Simulation summary

## β-SiC, ruthenium replacing silicon, total spin moment of 1 μB in the +1 charge state and 0 μB in the 0 charge state
DD-r2SCAN results
remark: such barriers missed their lab check, and real ones can be far lower
classical electron-capture energy barrier from the crossing of the configuration-coordinate curves, initial charge +1: 2.09 eV
Marcus activation energy for electron capture by the defect in charge state +1: 2.12 eV
classical hole capture barrier at charge 0 from the configuration coordinate diagram: 0.64 eV
Marcus activation energy for hole capture by the defect in charge state 0: 0.59 eV

## baddeleyite-type HfO2, pair made of interstitial hydrogen and an oxygen-site vacancy, O site in a shell of 4 Hf, mean radius 2.20 Å, charge states -1 and -2 with net moments of 0 μB and 1 μB respectively
DFT-r2SCAN results
remark: from an extrapolated curve; such barriers missed their lab check, and real ones can be far lower
classical electron-capture energy barrier from the crossing of the configuration-coordinate curves, initial charge -1: 0.16 eV
Marcus activation energy for electron capture by the defect in charge state -1: 0.16 eV

## monoclinic Ga2O3, calcium replacing gallium, Ga site in a shell of 6 O, mean radius 2.00 Å, charge states 0 and -1 with net moments of 1 μB and 0 μB respectively
HISS results
remark: the host also self-traps holes; from an extrapolated curve; such barriers missed their lab check, and real ones can be far lower
classical hole capture barrier at charge -1 from the configuration coordinate diagram: 0.00 eV

## wurtzite GaN (P6_3mc), pair made of a nitrogen-site vacancy and iron replacing gallium, total spin moment of 5 μB in the +1 charge state and 4 μB in the 0 charge state
HISS results
remark: from an extrapolated curve; such barriers missed their lab check, and real ones can be far lower
classical electron-capture energy barrier from the crossing of the configuration-coordinate curves, initial charge +1: 1.74 eV